{"formula": "MgLa3O", "sg": "Pm-3m, #221", "case": "neutral Mg-on-La antisite defect (Mg_{La}), 40-atom cell", "xc": "DFT-PBEsol", "density of states within about 0.4 eV of the Fermi level [states/eV per atom]": 0.861}
{"formula": "La2Pt3GaSi4", "sg": "C222", "xc": "DFT-r2SCAN", "density of states within about 0.4 eV of the Fermi level [states/eV per atom]": 0.312}